DFT results

Q: What does PBEsol on rescaled r2SCAN geometries give for a free-standing [111] NW (diameter 1.68 nm) of ScAl₃ (space group Pm3̄m, cubic) (92-atom Al₆₉Sc₂₃ repeat unit) (remark: this method missed its lab check on elements' work functions)?
A: The work function is 3.85 eV.

Q: What does rev-vdW-DF2//r2SCAN+rVV10 give for the reaction C2H2(g) → C2H2* (addition to dangling bonds; one C atom bonds to each site) at the two atoms of one dimer (bare Ge and bare Ge) on clean Si(001)-2×1 (2.36 nm² cell) (remark: r2SCAN+rVV10 missed its lab check on barriers)?
A: The activation barrier (from the adsorbed state) is 0.23 eV, the transition-state energy (relative to the separated reactants) is -0.29 eV and the reverse barrier is 1.39 eV.

Q: What does RPBE give for P at the (10-13)[1-210] symmetric tilt grain boundary in hcp Ru (one solute atom per 0.67 nm²) (remark: only its sign in r2SCAN was checked against measurements)?
A: The Rice-Wang change in the work of separation per solute atom (negative if embrittling) (solute left where the cleavage finds it) is -1.50 eV.

Q: What does r2SCAN on r2SCAN+rVV10 geometries give for a freestanding (010)-oriented Hf₀.₅Zr₀.₅O₂ thin film 2 cation layers thick, cut from the ferroelectric orthorhombic Pca2_1 phase (c-axis polarization, alternating hafnium and zirconium planes, H₂O uptake of 2 per 27 Å² per side) (remark: the same calculation in r2SCAN+rVV10 missed its lab check; rough, as the bare film leaves this phase)?
A: The energy change from the bare film (per H2O taken up, negative if favorable) is -1.543 eV.

Q: What does DFT (PBEsol) give for zinc blende AlN with Mg on 8.33% of the cation sites and Ta on 4.17% of the cation sites (stress-free, one quasi-random Al42Mg4Ta2N48 cell) (remark: not checked against measurements)?
A: The lattice constant a is 4.423 Å.

Task: estimate the a collision-limit estimate on PBE0-D3(BJ) result for the gas-phase reaction PbF → Pb + F (remark: not checked against measurements; spin-orbit coupling is treated only roughly).
Answer: log10 of an upper bound on the high-pressure rate constant in s⁻¹ (200 °C) -27.7, log10 of an upper bound on the high-pressure rate constant in s⁻¹ (300 °C) -20.4 and log10 of an upper bound on the high-pressure rate constant in s⁻¹ (400 °C) -15.2

Task: estimate the r2SCAN meta-GGA result for an O atom (of a hydroxyl; neighbours Ga at 1.88 Å (which has 4 O), Zn at 2.10 Å (5 O), Zn at 2.23 Å (5 O); H at 0.973 Å; 0.97 Å from the defect) at interstitial H (charge +1; as a hydroxyl; nearest metals Ga at 2.4 Å, Zn at 2.5 Å, Zn at 2.7 Å, Zn at 2.8 Å and Ga at 2.9 Å) in amorphous InGaZnO₄ (remark: not checked against measurements; a learned potential made the glass; includes a lasting rearrangement of the glass; without the cell's charged background, about 0.2 eV higher per unit of positive charge; with the core hole its sign may differ).
Answer: initial-state O 1s binding-energy shift (relative to its element's mean in the defect-free film) 1.05 eV and initial-state O 1s binding-energy shift (relative to the same atom without the defect) 1.78 eV

Q: What does transition-state theory on r2SCAN+rVV10 give for the etch step (*O)2SiF2 + PF5(g) → (*O)SiF3 + *OPF4 (PF5 breaking the Si-O back bond; once the site has reacted with 1 HF) on α-cristobalite SiO₂(101) slab terminated by 4.9 single Si–OH groups per nm² of surface (cell area 1.63 nm²) (remark: this method missed its lab check on barriers; a barrierless path may exist)?
A: The log10 of the rate of crossing the barrier in s⁻¹ (from the gas at 1 Torr, per free site, 25 °C) is -21.0, the log10 of the rate of crossing the barrier in s⁻¹ (from the gas at 1 Torr, per free site, 250 °C) is -12.5, the log10 of the rate of crossing the barrier in s⁻¹ (from the gas at 1 Torr, per free site, 600 °C) is -7.8, the log10 of the rate constant of crossing the barrier in s⁻¹ (from the adsorbed state, 25 °C) is -15.3, the log10 of the rate constant of crossing the barrier in s⁻¹ (from the adsorbed state, 250 °C) is -4.7 and the log10 of the rate constant of crossing the barrier in s⁻¹ (from the adsorbed state, 600 °C) is 0.9.

Q: What does RPBE on PBEsol geometries give for Os on Rh's site at the 1/2⟨110⟩ 60° dislocation in Rh (space group Fm-3m) (Burgers vector 1/2⟨110⟩, line along ⟨110⟩, glide plane (111), one defect per 8.0 Å of line) (remark: the same calculation in r2SCAN missed its lab check in other metals; only the best place tried, as it's hardly bound or is repelled)?
A: The binding energy to the dislocation (positive if they attract) is -0.01 eV.

Task: estimate the r2SCAN-D4//ωB97X-D3(BJ) result for the gas-phase dissociative ionization e⁻ + Fe(CO)3(PH3) → Fe(CO)2(PH3) + CO⁺ + 2 e⁻ (remark: not checked against measurements; the double hybrid and the other functionals disagree; a ground state's spin is unsure).
Answer: thermochemical threshold energy at 0 K 15.63 eV

Task: estimate the r2SCAN meta-GGA result for the Mg_Cu + N_i defect complex in Cu (space group Fm3̄m, cubic) (108-site supercell, pair separation 4.05 Å, 1 common host neighbor, N coordinated by 6 Cu) (remark: not checked against measurements).
Answer: binding energy (positive if they attract) 0.015 eV

Task: estimate the HSE06 (relaxed in HSE06) result for an interstitial N₂ molecule in amorphous In-Ga-Zn oxide (In:Ga:Zn = 5:1:6) (at a site beside a void where it rests at charge 0 as an N2 molecule, with N bonded to Zn at 2.42 Å, and N bonded to Zn at 2.31 Å, Fermi level at the conduction band minimum, against N2 gas) (remark: a learned potential made the glass; not checked against measurements; without dispersion; one site in one model).
Answer: formation energy (charge 0) 1.62 eV

Task: estimate the ωB97M-V/SMD//B3LYP-D4 result for HF₂⁻-induced splitting of ZrF₃-OZr(OH)₃ (ZrO₂ model cluster) at its Zr–O bond under aqueous conditions (microsolvated by 3 extra waters, 1 mol/L etchant, metal binds the entering ligand first) (remark: this method missed its lab check; includes the metal's uptake of water; the metal may hold too few waters; forms with a further bridge, which can be much lower, were left out).
Answer: Gibbs energy of the third intermediate relative to the separated reactants (with the bond whole and a new group other than water on the metal, 25 °C) -183.0 kJ/mol, Gibbs energy of the fourth transition state relative to the separated reactants (Zr-O breaks, 25 °C) -133.1 kJ/mol and Gibbs energy of the product complex relative to the separated reactants (25 °C) -167.9 kJ/mol

Task: estimate the RPBE result for a pseudomorphic Cu monolayer on Mo(110) (remark: the added element's arrangement is assumed).
Answer: work function 4.1 eV

Task: estimate the DFT (PBEsol) result for an individual Cu atom on an uncovered ZrN(100) substrate (unreacted with the surface) (remark: the same calculation in r2SCAN+rVV10 missed its lab check).
Answer: binding energy against the free atom (positive if bound) 2.35 eV

Q: What does r2SCAN ΔSCF on r2SCAN+rVV10 geometries give for an Al atom (in AlCl; bonded to Cl, and to 4 W of the surface) of reacted AlCl3 (split into AlCl (on W) and 2 × Cl (on W)) on bare (110)-oriented tungsten surface (coverage 0.88 × 10¹⁴ cm⁻²) (remark: its lab check passed, but had no case like this; its calibration, in a metal, may not carry over; other products may be lower)?
A: The core-level Al 2p3/2 binding energy (from the Fermi level, calibrated to one measured line) is 72.45 eV.

Q: What does DLPNO-CCSD(T)/CBS//B3LYP-D4 plus ωB97M-V/SMD solvation give for Ge-H scission by HF (aq., GeH(SiH₃)F-H cluster for SiGe) (explicit solvation by 3 further H2O, 1 mol dm⁻³ etchant, direct mechanism involving no adduct, as an alternative to the lowest route found) (remark: this method missed its lab check; ωB97M-V's barriers for Ge and SiGe are far above those from measured etch rates)?
A: The Gibbs energy barrier at 25 °C (largest rise from the reactants or any minimum reached first) is 145.8 kJ/mol.

Task: estimate the r2SCAN+rVV10//rev-vdW-DF2 result for formation of cyclo[C(CHC)CCCHCH]* and H* from cyclo[C(CHC)CCHCHCH]* on the Ir(111) facet (remark: the same calculation in rev-vdW-DF2 missed its lab check).
Answer: activation barrier from the adsorbed reactant 1.16 eV

Q: What does PBE0-D3(BJ) give for the gas-phase reaction Li(OEt) → Li + OEt?
A: The Li-O distance to the leaving ligand in the reactant is 1.583 Å, the total Wiberg-Mayer bond order to the leaving ligand is 0.26, the relaxed force constant of the bond that breaks is 260 N/m, the Bader charge on the leaving ligand in the reactant is -0.91 e and the electronic dissociation energy to unrelaxed fragments is 360 kJ/mol.

Task: estimate the a collision-limit estimate on CCSD(T)//PBE0-D3(BJ) result for the gas-phase reaction SnH3Br → SnH2Br + H (remark: not checked against measurements).
Answer: log10 of an upper bound on the high-pressure rate constant in s⁻¹ (200 °C) -17.3, log10 of an upper bound on the high-pressure rate constant in s⁻¹ (300 °C) -11.3 and log10 of an upper bound on the high-pressure rate constant in s⁻¹ (400 °C) -7.0

Q: What does r2SCAN-D4//ωB97X-D3(BJ) give for gaseous Ni(EtCp)H (name: (ethylcyclopentadienyl)hydridonickel) (remark: not checked against measurements)?
A: The vertical ionization energy is 7.71 eV, the adiabatic ionization energy is 7.32 eV and the anion vertical detachment energy is 1.42 eV.

Q: What does r2SCAN on r2SCAN+rVV10 geometries give for a free-standing (111) film of 2 cation layers cut from non-polar orthorhombic (Pbcn) ZrO2 (indexed on a 5.0 × 5.6 × 5.2 Å cell, bare) (remark: not checked against measurements)?
A: The energy of the crystal that it was cut from relative to the bulk monoclinic (P21/c) phase is 125.9 meV per cation.

Task: estimate the LAK + defect scattering theory result for Al on Nb's site in Nb3Al (space group Pm-3n) (remark: not checked against measurements; the lattice has imaginary phonons in one or more functionals).
Answer: residual resistivity in the dilute limit 20.7 μΩ cm per at.%

Task: estimate the ωB97X-D3(BJ) result for gaseous Mo(OH)Cl4I.
Answer: dipole moment 1.80 D

Q: What does RPBE give for a manganese adatom on aluminum (111) (remark: the same calculation in r2SCAN+rVV10 missed its lab check on metal adatoms)?
A: The adsorption energy from the free atom (negative if bound) is -1.849 eV.

Task: estimate the transition-state theory on r2SCAN+rVV10 result for the reaction MoO2Br2 → MoOBr2* + O* on bare Co(0001) (0.84 nm² cell, gas at 10 Pa) (remark: this method missed its lab check on sticking probabilities; from a constrained structure, not a true saddle; the adsorbed molecule has a nearly broken bond; the product can fall back, so it assumes a further step that takes 1 s; with estimated vibrations).
Answer: log10 of the net rate per site in s⁻¹, ignoring competing reactions (150 °C) -7.6, log10 of the net rate per site in s⁻¹, ignoring competing reactions (250 °C) -6.2, log10 of the net rate per site in s⁻¹, ignoring competing reactions (350 °C) -5.3 and log10 of the net rate per site in s⁻¹, ignoring competing reactions (450 °C) -4.6

Q: What does r2SCAN meta-GGA give for an In atom (bonded to 5 O; to 6 O without the defect; 2.56 Å from the defect) at an O vacancy (charge 0; the missing O was bonded to 4 In; nearest metals In at 1.9 Å, In at 2.2 Å, In at 2.6 Å, In at 2.7 Å and Zn at 3.2 Å) in amorphous mixed oxide of indium, gallium and zinc in the atomic proportions 2:1:1 (remark: such values missed their lab check, which had only other elements; a learned potential made the glass)?
A: The quadrupole coupling C_Q of ¹¹⁵In is -84 MHz and the field-gradient asymmetry η is 0.76.

Q: What does transition-state theory on ωB97M(2)//PBE0-D3(BJ) give for the gas-phase reaction SiMe(OMe)3 + NH3 → Si(NH2)(OMe)3 + CH4 (remark: not checked against measurements; the barrier from the reactants' complex may be much higher)?
A: The log10 of the rate per molecule in s⁻¹ under 100 Pa of the co-reactant (200 °C) is -22.4, the log10 of the rate per molecule in s⁻¹ under 100 Pa of the co-reactant (300 °C) is -18.1 and the log10 of the rate per molecule in s⁻¹ under 100 Pa of the co-reactant (400 °C) is -15.1.

Q: What does DD-r2SCAN give for a N–N defect pair (Nᵢ–Nᵢ) in wurtzite GaN (ground-state configuration in each charge state) (remark: not checked against measurements)?
A: The lowest principal value of the elastic dipole (positive if it expands the crystal) (charge +2, Fermi level at the valence band top) is 10.0 eV, the middle principal value of the elastic dipole (positive if it expands the crystal) (charge +2, Fermi level at the valence band top) is 24.5 eV and the highest principal value of the elastic dipole (positive if it expands the crystal) (charge +2, Fermi level at the valence band top) is 45.6 eV.

Task: estimate the HSE06 hybrid DFT result for an O dangling bond (backed by one Ge) near the interface of GeO2 on Ge(001) (in the amorphous GeO₂, 5.0 Å away from interface 2) (remark: one site in one model; shallow levels aren't counted).
Answer: stable charge across the gap of Ge -1 e

Task: estimate the ωB97M-V//ωB97X-D3(BJ) result for gaseous OsI (name: osmium monoiodide).
Answer: ground-state spin multiplicity 4

Task: estimate the optB88-vdW//PBE0-D3(BJ) result for the gas-phase reaction Sc(N(CH3)2)3 → Sc(CH3NCH2)(N(CH3)2) + HN(CH3)2 (remark: the same calculation in ωB97M-V missed its lab check on main-group barriers; the saddle lies below the separated products).
Answer: activation enthalpy at 298 K (one step) 141.2 kJ/mol